DFT results

Q: What does HSE06 give for the (110) surface of Y2PtAl [P4/mmm] (12.5 Å film)?
A: The calculated band gap is 0.00 eV.

Q: What does PBEsol give for a thin (001)-oriented layer of aluminum (~12 Å thick, outermost Al replaced by Ni)?
A: The mean distance to the nearest neighbour is 2.533 Å, the height between the outermost atoms is 8.793 Å and the distance from a replaced site to the nearest atom of the rest of the film is 2.379 Å.

Q: What does r²SCAN+D3(BJ) give for substitutional mercury on the thallium site in NaTl2AlF6 [Fm-3m] (substitution level 1/8)?
A: The substitution energy is 2.50 eV.

Task: estimate the WC result for substitutional palladium on the gold site in Mg2Y3Au2AgIn [Cm] (substitution level 1/6) (remark: doubtful: it includes the strain energy of another functional's geometry).
Answer: substitution energy 0.03 eV

Task: estimate the AM05 result for Y2Pd12BiSb [I4/mmm].
Answer: density of states within about 0.4 eV of the Fermi level 0.441 states/eV per atom

Task: estimate the r²SCAN+D3(BJ) result for the (010) facet of ordered Hf0.5Zr0.5Ge [Pmc2_1] (film 16.0 angstroms in thickness).
Answer: surface energy 2.52 J/m²

Q: What does PBEsol give for FeCo4Ga5 [P4/mmm]?
A: The bulk modulus is 201 GPa.

Task: estimate the PBEsol result for rock-salt PbSe [Fm-3m].
Answer: longitudinal speed of sound in a polycrystal 3.348 km/s, transverse speed of sound in a polycrystal 1.894 km/s and elastic Debye temperature 205.5 K
In experiments on it, the longitudinal speed of sound is 3200 m/s (300 K, ultrasonic pulse-echo), the transverse speed of sound is 1760 m/s (NaCl type) and the Debye temperature is 138 K (200 K, calorimetric).

Q: What does r²SCAN-L give for Ti substituting for Nb (site 4 of 4) in MgNb4O10 [P1] (1 in 8) (remark: doubtful: it includes the strain energy of another functional's geometry)?
A: The substitution energy is -1.16 eV.

Q: What does HSE06 give for CaLaCuTe3 [P2_1/m]?
A: The volume is 32.0 Å³ per atom.

Q: What does PBEsol give for a thin (100)-oriented layer of potassium cuprate(III) (~9 Å thick, outermost K replaced by Rb)?
A: The ionization potential is 3.36 eV.

Q: What does AM05 give for the (10-10) facet of In2GaP2As [P-3m1] (film 9.9 angstroms in thickness)?
A: The calculated band gap is 0.00 eV.